[r²SCAN] Cu substituting for Ir at the Σ3 (111)[1-10] symmetric tilt grain boundary in IrAl with the CsCl structure, 0.62 nm² per solute atom (remark: not checked against measurements): lowest segregation energy, referenced to a substitutional site in bulk IrAl (negative values favour segregation) = -0.51 eV
[PBEsol] S substituting for Al at the coincidence interface of IrAl(110) with Ta-terminated WC-type TaN(0001), one solute atom per 1.14 nm², matched at 9:16 surface cells, rotated by 5.9°, TaN strained by -0.4% and -4.2% (remark: not checked against measurements; an idealized interface, with no sites tried inside the TaN): lowest segregation energy, referenced to a substitutional site in bulk IrAl (negative values favour segregation) = -1.99 eV
[r²SCAN] Ir substituting for Al at the metastable form of the coincidence interface of IrAl(110) with O-terminated α-quartz SiO2(0001), substituting on the most compressed Al site, one antisite atom per 1.27 nm², matched at 10:6 surface cells, rotated by 0°, SiO2 strained by 1.4% and -0.6% (remark: not checked against measurements; an idealized interface, with no sites tried inside the SiO2; the partner has distorted; the clean interface may be only metastable; the host has moments that may be an artifact): E_seg vs. substitutional solute in bulk IrAl (E_seg < 0: segregation favored) = 1.15 eV